Computed values

PBEsol on r²SCAN geometries predicts that an interstitial Ga atom in hexagonal niobium disilicide (P6222) (remark: not checked against measurements; it pushes an atom of Si off its site) has a solution energy of Ga relative to bulk Ga of 3.58 eV.

HSE06 (relaxed in HSE06) gives an O vacancy in amorphous In-Ga-Sn oxide (In:Ga:Sn = 4:1:1) (Fermi level at the conduction band minimum, against ½O2) (remark: a learned potential made the glass; not checked against measurements) a formation energy standard deviation among defect sites, charge +2 of 0.75 eV.

LAK on r²SCAN geometries gives an O atom (bonded to 1 In and 3 Zn; 2.98 Å from the defect) at an O vacancy (charge 0; the missing O was bonded to 2 In and 2 Zn; nearest metals Zn at 1.8 Å, In at 2.2 Å, In at 2.2 Å, Zn at 2.4 Å and Zn at 3.1 Å) in a-In-Zn-O (cation ratio In:Zn = 1:3) (remark: such values missed their lab check; a learned potential made the glass; it may ionize in a larger cell) a ¹⁷O QCC (C_Q) of -2.31 MHz.

binary-encounter-Bethe (BEB) theory on Hartree-Fock orbitals with an ωB97M-V threshold gives gaseous WF5(NiPr2) (name: (diisopropylamido)pentafluorotungsten) (remark: not checked against measurements) a total electron ionization (EI) cross-section maximum of 23.5 Å² and an electron energy at the peak of the ionisation cross section of 95 eV.

LDA on r²SCAN+rVV10 geometries predicts that a wurtzite Al0.67Sc0.33N(0001) film sandwiched between two Mo(110) electrodes under short-circuit boundary conditions (8 cation planes thick, ordered alloy with zigzag chains of the rarer cation, bcc Mo strained to fit the film, abrupt single-domain model, with Sc in place of all the outermost cations at its top interface, polarized toward the top interface) (remark: the same calculation in HSE06 missed its lab check) has an electron injection barrier at the electrode from which the polarization points away of 0.74 eV, a φBn at the interface where P points from the film into the electrode of 1.86 eV, a Φp (P pointing away from the interface) of 2.11 eV and a hole barrier height for polarization directed toward the interface of 0.99 eV.

TASK on r²SCAN geometries gives InAs (F-43m) with Ga on 1.56% of the In sites (2.8×10²⁰ cm⁻³) (periodic array of neutral dopants, at the undoped r2SCAN+rVV10 lattice, no spin-orbit coupling) (remark: not checked against measurements) a host-band free-carrier count per dopant of 0.00.

r²SCAN + defect scattering theory predicts that an O–vacancy defect pair (O_i–V_Mo) in monoclinic Al8Mo3 (C2/m) (Mo(4i) vacancy, cell angle β = 101°) (remark: not checked against measurements; only the initial slope, as a whole at.% may add far less; may not be converged with the cell's size) has a direction-averaged residual resistivity per atomic percent in the dilute limit of 14100 μΩ cm per at.%, an a-axis residual resistivity per atomic percent in the dilute limit of 11000 μΩ cm per at.%, a specific residual resistivity along the b axis (dilute limit) of 21900 μΩ cm per at.% and a residual resistivity increase per at.% of defects along [001], dilute limit of 10400 μΩ cm per at.%.

ωB97M-V/SMD//B3LYP-D4 gives the breaking of the Si-N bond in a cluster model of SiCN, SiF3-N(CH3)SiH3, on reaction with F⁻ in the aqueous phase (microsolvated by 3 extra waters, 1 mol/L etchant, associative route) (remark: this method missed its lab check; no saddle was found, so a constrained structure stands in for it; in ωB97M-V/SMD it lies below a neighboring minimum, so is no barrier from that side) an activation free energy from the separated reactants to the first transition state (Si–F bond formation) at 25 °C of 31.5 kJ mol⁻¹.

HSE06 predicts that a Ge–O defect pair (Ge_Al–O_N) in aluminium nitride (charge -1, spin 1/2, about C1 symmetry, nucleus: Al with 4 N at 1.85 to 1.90 Å, 3.14 Å from the atom with the most spin) (remark: this charge is never the stable one; the isotropic part lacks core polarization) has a smallest-magnitude principal value of the ²⁷Al hyperfine tensor of 17.7 MHz, an aluminum-27 A-tensor principal value ranked second by magnitude of 18.0 MHz and a principal ²⁷Al hyperfine coupling of largest magnitude of 20.4 MHz.

DD-r²SCAN + one-dimensional multiphonon theory with HSE06 coupling predicts that a Ti–vacancy defect pair (Ti_In–V_In) in c-indium sesquioxide (at In sites with 6 O neighbors (average 2.18 Å) and 6 O neighbors (average 2.19 Å), spin moment 2 μB in the +2 charge state and 1 μB in the +1 charge state) (remark: the same atoms are lower as another defect; the host also self-traps holes; from an extrapolated curve; the repulsion is overstated; such values missed their lab check badly, and real capture can be far faster) has a hole trapping cross-section at 300 K, direct multiphonon mechanism, trap charge +1 before capture of 2.2e-20 cm².

B3LYP-D4/C-PCM with no outer waters predicts that [Pt(C3H4N2)(OH)4(H2O)] in aqueous solution (octahedral, singlet, ligand bound by 1 ring N, protonated at ring N; ligand, in any protonation state: imidazole) has a max. harmonic vib. freq. of 3781 1/cm.

rev-vdW-DF2 gives an ordered monolayer of C6H6O (R-OH → RO* + ½ H2, R = phenyl) on pristine NiAl(110) (3.46 molecules per square nanometre, with 2 in the computational cell) an avg. no. of bonds to substrate of 2 per molecule and a mean d(O_mol–Al_surf) of 1.96 Å.

rev-vdW-DF2 gives the reaction Zr(CH3O)* → Zr* + CH3O* on Si-terminated ZrSi2(021) (axes c < a < b) (remark: a much lower path may exist) a r(Zr···O) of the scissile bond in the transition structure of 3.20 Å, an imaginary frequency of the transition state (magnitude, rigid slab) of 133 1/cm, a net adsorbate charge at the transition state from Bader analysis of 0.15 e and a zero-point energy correction to the forward activation energy of -0.01 eV.

HISS predicts that O vacancy close to the Si(001)/HfSiO4 interface (d = 0.7 Å into a-HfSiO4 from the lower Si(001) interface (interface 2), site bonded to 2×Hf + 1×Si) (remark: one site in one model; not converged with the cell's size; a lower structure may be missing; the same calculation in HSE06 missed its lab check) has a thermodynamic transition level ε(+2/0) relative to the Si valence band maximum of 0.16 eV.

r2SCAN predicts that a Mg–Sn defect pair (Mg_C–Sn_C) in cubic diamond (carbon) (in the q = 0 charge state) (remark: such values missed their lab check; one k-point can split like atoms by about 0.3 eV) has a mean initial-state C 1s binding energy shift of 3 atoms at 1.8 Å from the defect centre, relative to the pristine crystal of -1.54 eV, a mean C 1s BE shift vs. defect-free bulk in the initial-state approximation (2 atoms 2.6 Å from the defect centre, lower-valued of 2 groups at this distance) of -0.11 eV, an initial-state C 1s core-level binding energy shift relative to the pristine crystal, averaged over 3 atoms at 2.6 Å from the defect center (higher value of 2 inequivalent site types at that distance) of 0.98 eV, a mean initial-state C 1s binding energy shift of 3 atoms at 2.7 Å from the defect centre, relative to the pristine crystal of -1.74 eV and a mean initial-state C 1s binding energy shift of 3 atoms at 3.0 Å from the defect centre, relative to the pristine crystal of 0.91 eV.

RPBE//r²SCAN+rVV10 gives the reaction HBr(g) → HBr(surface, split or whole) on initially bare MgO(100) surface at HBr coverage of 11.4 nm⁻² (cell area 1.41 nm²) (remark: not checked against measurements; a rebuilt layer, which a real surface needn't reach) an average reaction energy from 8.5 per nm² to this coverage of 0.20 eV.

binary-encounter-Bethe (BEB) theory on G0W0 levels//ωB97X-D3(BJ) gives gaseous (CF3CO)2O (name: trifluoroacetic anhydride) (remark: not checked against measurements) an electron energy at the peak of the ionisation cross section of 114 eV.

rev-vdW-DF2//r²SCAN+rVV10 gives CO adsorbate on a clean InAs(110) substrate (adsorbed as the whole molecule, 0.64 per square nanometre) (remark: the same calculation in r2SCAN+rVV10 missed its lab check) a binding energy to the surface (negative if bound) of -0.27 eV.

r²SCAN on r²SCAN+rVV10 geometries gives reacted WCl6 (split into Cl5W (on Hf and O) and Cl (on Hf)) on bare monoclinic HfO2(-111) (coverage 0.76 per nm²) (remark: other products may be lower) a change in vacuum level on adsorption (after minus before) of 0.42 eV.

PBEsol on HSE06 geometries gives a Sn-for-Y substitution in C-type yttrium(III) oxide (charge 0, spin 1/2, on the Y site with 6 O at a mean 2.28 Å, about S6 symmetry, nucleus: O with 3 Y at 2.26 to 2.33 Å and 1 Sn at 2.27 Å, 2.27 Å from the atom with the most spin, mean of 6 alike) (remark: this charge is never the stable one) an isotropic ¹⁷O hyperfine constant A_iso of -62.2 MHz, an A_dip(¹⁷O) (A∥ = A_iso + 2A_dip) of -9.93 MHz, a CQ(¹⁷O) of -3.11 MHz and a net spin within the atom's Voronoi cell of 0.082 electrons.

HSE06 gives an O vacancy with added H near the interface of orthorhombic Hf0.5Zr0.5O2(100) on amorphous SiO2 (3.0 Å into the orthorhombic Hf0.5Zr0.5O2 from interface 1) (remark: one site in one model; a nearby site is lower; a lower state of another sort isn't counted; the passivant doesn't stay bonded at the defect; not checked against measurements) an energy required to remove the H atom to a free neutral atom at fixed defect charge +2 of 0.92 eV.

PBEsol predicts that the band of the antisymmetric deformation of CH3 bonded to Ge (2 modes per cell) at the reacting site before the step CH3* + H* → CH4(g) (at two bonded surface atoms (Ge-CH3 and Ge-H)) on otherwise H-passivated (110) surface of Si (simulation cell of 1.3 nm²) has a harmonic band position averaged over modes with intensities as weights of 1371 1/cm.

ωB97M-V/SMD//B3LYP-D4 predicts that Si-O bond breaking in the Al silicate model anion SiF3-OAl(OH)3⁻ by OH⁻ in aqueous solution (microsolvated by 3 extra waters, 1 mol/L etchant, associative route) (remark: this method missed its lab check; the change with temperature is unreliable; continuum solvation is poor at so high a charge; the metal has fewer neighbors than in many solids, so may react far more easily than its film; the metal may hold too few waters; forms with a further bridge, which can be much lower, were left out) has a ΔG‡(80 °C, largest rise from reactants or any earlier minimum) of 67.6 kJ mol⁻¹ and a base-10 logarithm of the per-bond Eyring rate in s⁻¹ at 80 °C and an etchant concentration of 1 mol L⁻¹ of 2.9.

LAK on r²SCAN geometries predicts that an O atom (bonded to 1 In and 2 Ga; 3.60 Å from the defect) at interstitial H (charge -1; as a hydroxyl; nearest metals Ga at 2.4 Å, Ga at 2.5 Å, In at 2.6 Å, Ga at 3.0 Å and Ga at 3.1 Å) in a-In-Ga-O (cation ratio In:Ga = 1:5) (remark: such values missed their lab check; a learned potential made the glass; metals trap two of the electrons, and in HSE06 such forms are almost never as stable as charge +1) has a ¹⁷O QCC (C_Q) of 5.80 MHz.